Compound, Case, Method, Remark, "Nearest-neighbour As–N distance, charge state +3 [angstrom]", off-centre displacement of the As atom at charge +3 [angstrom], "Nearest-neighbour As–N distance, charge state 0 [angstrom]", off-centre displacement of the As atom at charge 0 [angstrom]
anosovite-type tantalum(V) nitride, "arsenic replacing nitrogen (As_{N}), occupying 8f with 4 Ta neighbours at an average 2.12 Å", DD-RSH-CAM, this charge state isn't settled, 1.93, 2.24, 1.98, 2.07